First-principles data

crystal	space group	theory	unit-cell edge length a [Å]	lattice parameter b [Å]	lattice parameter c [Å]	conventional unit cell angle β [deg]
In₆P₄AsSb	Cm	r2SCAN meta-GGA	22.21	4.276	7.411	109.4